Calculated properties

the ω-titanium (11-20) surface (11.3 Å thick layer) was studied in MEAM (force field), where its surface energy equals 2.17 J/m². In the lab, Ti (P63/mmc) shows a mean surface energy of 1.7 J/m².